| formula | symmetry | case | functional | remark | result |
|---|---|---|---|---|---|
| CH3C(O)CHC(CH2)O* dissociation into CH2C(O)CHC(CH2)O* + H* on ScSi(010) (Sc/Si termination, c < a < b setting) | - | - | r2SCAN+rVV10//rev-vdW-DF2 | not checked against measurements | reaction energy (each species adsorbed separately) -0.08 eV |
| N on O's site near the interface of amorphous Al2O3 on amorphous InGaZn4O7 | - | 6.4 Å into the amorphous InGaZn4O7 from interface 1, at a site bonded to 1 Ga + 1 In + 2 Zn, Fermi level at the VBM of amorphous InGaZn4O7, against N2 molecules and O2 molecules | HSE06 | one site in one model; not checked against measurements | formation energy (charge 0) 4.66 eV; formation energy (charge -1) 5.59 eV |
| hydroxylated wurtzite ZnO(0001), with 5.6 bridging OH per nm² | - | surface O atom (bonded to Zn, and to B of the adsorbate; accepting an H bond from O; 0.5 Å above the adsorbate-free surface's top heavy atom) beside intact adsorbed BCl3, coverage 0.92 per nm² | r2SCAN ΔSCF on r2SCAN+rVV10 geometries | its lab check passed, but had no case like this; the slab has an unscreened polarization field; at best metastable, as a reacted form is lower; a bond of the surface opens | final-state (screening) part of the O 1s shift (relative to the substrate's own line) 0.98 eV |
| C | Fd-3m | Nb on C's site, charge -1, spin 1, about Td symmetry, nucleus: C with 3 C at 1.49 Å and 1 Nb at 1.90 Å, 1.9 Å from the atom with the most spin, mean of 4 alike | HSE06 | - | isotropic ¹³C hyperfine coupling a -11.8 MHz; axial ¹³C hyperfine coupling b (A∥ = a + 2b) 0.28 MHz; net spin on the atom (in its Voronoi cell) 0.049 electrons; net s spin on the atom (in its PAW sphere) -0.004 electrons; net p spin on the atom (in its PAW sphere) -0.022 electrons |
| O-covered Mo(110) (0.50 ML, threefold sites, 2×1) | - | Ti atom (in C9H21O3Ti; bonded to 3 O, and to 2 O of the surface) of reacted Ti(OiPr)4 (split into C9H21O3Ti (on Mo and O) and C3H7O (on Mo)), adsorption density 0.55 nm⁻² | RPBE ΔSCF on r2SCAN+rVV10 geometries | its lab check passed, but had no case like this; its calibration, in a metal, may not carry over; other products may be lower; less sure for a transition metal in a compound | core-level Ti 2p3/2 binding energy (from the Fermi level, calibrated to one measured line) 456.07 eV |
| P21/c ZrO2 with 6.25% of the cations replaced by Er, charge-balanced by O vacancies at 1.56% site concentration | - | epitaxially strained to the (001) plane of the polar phase at -2% biaxial strain, in its own lowest-energy orientation, single Zr30Er2O63 SQS | PBEsol | not checked against measurements | energy relative to the polar Pca21 film -28.1 meV per formula unit |
| MgO | Fm-3m | Tc on Mg's site, net spin 1 μB at charge 0 and 0 μB at charge -1 | r2SCAN | such energies were too low in their lab check | vertical photoionization energy (electron release from charge -1) 2.34 eV; vertical emission energy if radiative (hole capture at charge -1) 3.35 eV; vertical photoionization energy (hole release from charge 0) 5.66 eV |
| Ta2C | P-3m1 | interstitial B, most stable site, B next to 6 Ta and 2 C | r2SCAN | - | vibrational energy ħω of B in the fixed host (lowest of three modes) 84 meV; vibrational energy ħω of B in the fixed host (middle of three modes) 84 meV; vibrational energy ħω of B in the fixed host (highest of three modes) 90 meV |
| clean (111) surface of Cu2O | - | C atom (bonded to 2 H and 2 C; one of 2 alike) of intact adsorbed Ru(EtCp)2, adsorption density 0.81 nm⁻² | PBEsol ΔSCF on r2SCAN+rVV10 geometries | its lab check passed, but had no case like this; another termination may be more stable; the surface is metastable, as it has a lower form | core-level C 1s binding energy (from the vacuum level of the adsorbate-free surface, calibrated to one measured line) 290.21 eV |
| amorphous In-Ga oxide (In:Ga = 1:2) | - | O atom (bonded to 3 In and 1 Ga; 3.69 Å from the defect) at interstitial H (charge -1; as H on metal; nearest metals In at 1.7 Å, In at 2.3 Å, Ga at 3.0 Å, In at 3.1 Å and Ga at 3.1 Å) | HSE06 on r2SCAN geometries | such values missed their lab check; a learned potential made the glass; usually not the lowest form at this charge | quadrupole coupling C_Q of ¹⁷O -2.60 MHz |
| the reaction TiCl4* → TiCl3* + Cl* on Al-terminated γ-TiAl(110) precovered with 6.6 C2H5 per nm² | - | 1.37 nm² cell | harmonic transition-state theory on rev-vdW-DF2 | this method missed its lab check on clean surfaces' barriers; the saddle has no imaginary mode on a rigid slab; the surface itself rearranges; the layer rearranges into a higher form than its reference, and a lower one may exist; may include a further rebuilding of the surface; may be too fast, as any rise to the separated fragments isn't counted | log10 of the reaction probability per collision from the gas (300 °C, if the layer doesn't block it) -13.8 |
| C diffusion along the Σ19 (331)[1-10] symmetric tilt grain boundary in fcc Cu | - | - | RPBE | the same calculation in r2SCAN missed its lab check | segregation energy from its most stable site in bulk Cu (negative if bound) -0.63 eV |
| HfSSe(Se-Hf-S)/ZrS2 in AbC BcA stacking, HfSSe on top and its atoms listed from the bottom | - | registry given bottom first, anions in caps, strained to a shared lattice constant a | LDA | not checked against measurements | energy relative to AbC AbC stacking 43.16 meV per unit cell; interlayer spacing between the facing atomic planes 3.012 Å; electrostatic potential step (vacuum above minus below) 108.1 mV; interlayer shear mode of rigid layers 8.9 cm-1; interlayer breathing mode of rigid layers 34.6 cm-1 |
| zinc-blende GaP | F-43m | Rh on Ga's site, net spin 3 μB at charge -1 and 2 μB at charge -2 | r2SCAN | such values missed their lab check | emission width at 0 K (hole capture at charge -2) 0.14 eV |
| Hacac/Ir(100) | - | Hacac: acetylacetone (enol) | detailed balance with unit sticking on rev-vdW-DF2 | this method missed its lab check on binding energies | log10 of the desorption rate constant in s⁻¹ (200 °C) -3.6; log10 of the desorption rate constant in s⁻¹ (300 °C) 0.5; log10 of the desorption rate constant in s⁻¹ (400 °C) 3.4 |
| 4H-SiC | - | Be-for-Si substitution neighboring a F-for-C substitution (BeSi–FC), 4H polytype, charge 0, spin 1/2, on the hexagonal site of Si and the quasi-cubic site of C, about C1 symmetry, nucleus: Si with 4 C at 1.87 to 1.89 Å, 2.92 Å from the atom with the most spin | DD-PBE0 on HSE06 geometries | this charge is never the stable one | net spin on the atom (in its Voronoi cell) 0.028 electrons |
| (100) surface of Si0.5Ge0.5 in the 2×1 reconstruction with one H at each end of every dimer | - | etch step (*Ge)(*Si)(*SiH)GeH + HF(g) → (*Ge)(*Si)GeHF + *SiH2 (HF breaking the Ge-Si dimer bond), Ge site, starting neighbours H 1.54 Å, Si 2.40 Å, Si 2.46 Å, Ge 2.44 Å, the 2.46 Å bond breaks, 1.22 nm² surface cell | r2SCAN+rVV10 | not checked against measurements; one random arrangement of the alloy | adsorption energy before reaction (negative if bound) -0.24 eV; reaction energy (from the separated reactants to the product) -0.48 eV |
| sapphire (Al2O3) | - | Mg-for-Al substitution (MgAl), M_tot = 2 μ_B at q = +1, M_tot = 1 μ_B at q = 0 | HISS | such values missed their lab check | effective phonon energy (charge +1, along the +1/0 configuration coordinate) 54 meV; relaxation energy (charge 0, from the geometry of charge +1) 1.88 eV; Huang Rhys factor (charge 0, from the geometry of charge +1) 28; effective phonon energy (charge 0, along the +1/0 configuration coordinate) 61 meV; emission width at 0 K (electron capture at charge +1) 0.83 eV |
| YAl3N4 | Cm, no. 8 | Ba-for-Al substitution (BaAl), atomically ordered alloy, substitution at the 2a Wyckoff site, 4 neighbouring N atoms, average site–N distance 1.96 Å | DD-RSH-CAM | this method missed its lab check | transition level above valence band (0/-1) 1.20 eV; transition level below conduction band (0/-1) 3.05 eV |
| aqueous [Sb(H3SiO4)(OH)5]⁻ | - | octahedral, singlet, ligand bound by 1 O, protonated at O ×3; ligand, in any protonation state: silicate | ωB97M-V/SMD//B3LYP-D4 with no outer waters | - | Wiberg bond order from Sb to the ligand's O 0.51; lowest Wiberg bond order from Sb to hydroxide 0.54; highest Wiberg bond order from Sb to hydroxide 0.59 |
| bixbyite In2O3 | Ia-3, no. 206 | C-for-O substitution (CO), charge +3, spin 1/2, about C1 symmetry, nucleus: In with 5 O at 2.11 to 2.18 Å, 3.32 Å from the atom with the most spin | r2SCAN on HSE06 geometries | this charge is never the stable one | quadrupole coupling eQVzz/h of ¹¹⁵In 129 MHz; net spin on the atom (in its Voronoi cell) 0.141 electrons |
| reaction Al(EtCp)(CH3)* → Al(EtCp)* + CH3* on Al/Co-terminated CoAl(110) | - | - | harmonic transition-state theory on r2SCAN+rVV10//rev-vdW-DF2 | the same calculation in rev-vdW-DF2 missed its lab check on barriers; an adsorbate's ring lies on the surface, and has nearly left its metal; a much lower path may exist; the slab's lower magnetic state isn't used | log10 of the forward rate constant in s⁻¹ (200 °C) -4.5; log10 of the forward rate constant in s⁻¹ (300 °C) -1.7; log10 of the forward rate constant in s⁻¹ (400 °C) 0.2 |
| Hf(NH3)I4 on the mixed hafnium/nitrogen-terminated HfN (100) surface | - | - | rev-vdW-DF2 | - | net Bader charge on the adsorbate -0.87 e; work function change on adsorption (one adsorbate per 1.03 nm²) -0.02 eV; highest harmonic wavenumber of the adsorbate 3449 cm-1 |
| P42/nmc tetragonal HfO2 containing 6.25% scandium and 6.25% phosphorus on the metal sites | - | cell and ions relaxed to zero stress, single Hf28Sc2P2O64 SQS cell | r2SCAN+rVV10 | the tetragonal cell is distorted, and is tetragonal only on average | mean Bader charge of Sc 2.14 e; mean Bader charge of Hf 2.74 e; mean Bader charge of P 3.87 e; mean Bader charge of O -1.38 e |
| wurtzite GaN | P6_3mc, no. 186 | B-for-Ga substitution neighboring a Li-for-Ga substitution (BGa–LiGa), charge -1, spin 1/2, about C1 symmetry, nucleus: Ga with 4 N at 1.93 to 2.00 Å, 4.38 Å from the atom with the most spin | DD-PBE0 on HSE06 geometries | the isotropic part lacks core polarization | isotropic ⁶⁹Ga hyperfine coupling a 27.8 MHz; axial ⁶⁹Ga hyperfine coupling b (A∥ = a + 2b) 7.31 MHz |
| hexagonal La2O3 | - | interstitial Zr diffusion, path: the lowest for long-range travel within one plane, charge +2 | PBEsol | a rival form or path lies close; not checked against measurements | migration volume (positive if pressure raises the barrier) 23.6 Å³ |
| the aqueous oxidation of the Si-Sb bond of SiF3-SbH2 (a cluster model of antimony-doped silicon) by H2O2 | - | 3 further explicit waters, etchant at 1 mol/L, multistep oxidation | ωB97M-V/SMD//B3LYP-D4 | this method missed its lab check; the change with temperature is unreliable | Gibbs energy barrier at 80 °C (largest rise from the reactants or any minimum reached first) 70.7 kJ/mol; log10 of the Eyring rate per bond in s⁻¹ (80 °C, 1 mol/L of etchant) 2.4 |
| the gas-phase protolysis Nb(CH3)3Cl2 + HCOOH → Nb(HCOO)(CH3)3Cl + HCl | - | - | transition-state theory with Eckart tunneling on ωB97M-V//ωB97X-D3(BJ) | this method missed its lab check on rates | log10 of the reaction probability per collision (100 °C, high-pressure limit) -6.7; log10 of the reaction probability per collision (200 °C, high-pressure limit) -6.5; log10 of the reaction probability per collision (300 °C, high-pressure limit) -6.3; log10 of the reaction probability per collision (400 °C, high-pressure limit) -6.1 |
| a shorted capacitor of wurtzite Al0.67Sc0.33N (0001) between Pt(111) electrodes | - | 8 cation planes thick, ordered alloy with zigzag chains of the rarer cation, fcc Pt strained to fit the film, abrupt single-domain model, with Ru in place of the metal of the electrode's first plane at its top interface, at the bottom electrode | spin-polarized r2SCAN+rVV10 on geometries relaxed without spin | the same calculation in r2SCAN+rVV10 missed its lab check; an electrode reconstructed; includes any change in the interface's bonding | change in the electron barrier on polarization switching (pointing away from the electrode minus toward it) -0.42 eV |
| clean GaAs (110) | - | reaction Si2H6(g) → SiH3* + SiH3* (dissociative adsorption; SiH3 goes to the Ga atom and SiH3 to the As atom) at two bonded surface atoms (bare Ga and bare As), surface cell area 1.35 nm² | HSE06-D3(BJ)//r2SCAN+rVV10 | r2SCAN+rVV10 missed its lab check on barriers | activation barrier (from the adsorbed state) 1.17 eV; transition-state energy (relative to the separated reactants) 0.55 eV; reverse barrier 1.86 eV; overall barrier (largest rise from any state to a later one) 1.17 eV |
| isolated Bi adatom on Ag(111) at an A step (square microfacet) | - | - | PBEsol | - | energy at the step's foot relative to the terrace -0.844 eV |
| TiB2 | P6/mmm | In on B's site | r2SCAN | - | Bader charge of In -0.49 e; magnetic moment of In 0 μB; relaxation volume 19.5 Å³; shortest In-B distance 2.03 Å; shortest In-Ti distance 2.52 Å |